First-principles data

NiTeS in P3m1, sheet, 2 layers | MGGAC | density of states within about 0.2 eV of the Fermi level 0.368 states/eV per atom
Ti2MoSb in P4/mmm | r2SCAN | density of states within about 0.2 eV of the Fermi level 0.752 states/eV per atom | mean Fermi velocity 3.313 10⁵ m/s
IrPdGe2 in Pmn21 | vdW-DF3-opt2 | density of states within about 0.2 eV of the Fermi level 0.195 states/eV per atom
Rh2Pt3 in I4/mmm, (110) surface, 3.9 Å film | PBEsol (remark: doubtful) | density of states within about 0.2 eV of the Fermi level 1.624 states/eV per atom
half-Heusler SnAuTm, (110) surface plane, 4.7 Å slab | PBEsol | density of states within about 0.2 eV of the Fermi level 3.672 states/eV per atom | spin polarisation near the Fermi level -78.32 % | largest spin moment on one atom 1.278 μB
Ir3Zn7 in C2/m, (110) surface, 14.7 Å film | HSE06 | density of states within about 0.2 eV of the Fermi level 0.216 states/eV per atom
AlTa4Ge in No. 97, (100) surface plane, 12.5 Å slab | PBEsol | density of states within about 0.2 eV of the Fermi level 0.726 states/eV per atom
TaMoSi in P-62m | v2-sregTM | density of states within about 0.2 eV of the Fermi level 0.350 states/eV per atom
In2CuNi2 in No. 156, (11-20) surface plane, 8.4 Å slab | TASK | density of states within about 0.2 eV of the Fermi level 0.560 states/eV per atom
AlB2 in No. 191, (11-20) surface plane, 6.0 Å slab | r2SCAN+D3(BJ) | density of states within about 0.2 eV of the Fermi level 0.226 states/eV per atom
GaCuPt4 in No. 12, (100) surface plane, 22.0 Å slab | PBEsol | density of states within about 0.2 eV of the Fermi level 0.628 states/eV per atom
Sn2Ag2La in No. 139, (100) surface plane, 6.8 Å slab | LDA (remark: doubtful) | density of states within about 0.2 eV of the Fermi level 0.565 states/eV per atom